Simulation summary

With PBEsol, we obtain for Si: the Si(001) surface with 1 B, 1 P and 3 H added, and 1 Si removed, structure 4639b2 an energy change from the start of -0.19 eV.